Simulation summary

At the HSE06 level, orthorhombic Ga2RuO6 in Pbcn, #60 shows a calculated least direct gap of 1.06 eV and a density of 6.22 g/cm³.